Simulation summary

| Formula | Symmetry | Theory | Remark | E_form [eV per atom] |
|---|---|---|---|---|
| Ba3SiO5 | P-43m | r2SCAN meta-GGA | - | -3.07 |
| Mo2RuNi | Cmmm | DFT (PBEsol) | - | 0.02 |
| La2Ni3Ga | P-6m2 | DFT (PBEsol) | - | -0.38 |
| ordered CuAlSe0.5S1.5 | C2 | r²SCAN+D4 | doubtful: it includes the strain energy of another functional's geometry | -0.94 |